compound  symmetry  case  method  result
F6Rb2Th  P-62m  substitutional O impurity at the F site (O_F), Wyck. 3f, x/a = 0.22, y/b = 0, z/c = 0  r2SCAN with HSE06 band edges  no. of unpaired electrons for defect charge +2 1; no. of unpaired electrons for defect charge +1 0.00; no. of unpaired electrons for defect charge 0 1; no. of unpaired electrons for defect charge -1 0.00
Ge2Sb2Te5(2 0 -1) slab  Cm  terminated by a half-occupied layer of Te, with Sb beneath and, on the other side, terminated by a half-occupied layer of Te, with Te and Ge beneath  r2SCAN+rVV10  surface energy γ̄ (mean of top and bottom surfaces) 0.39 J m-2; tensile surface stress averaged over both faces and all in-plane directions -0.3 N/m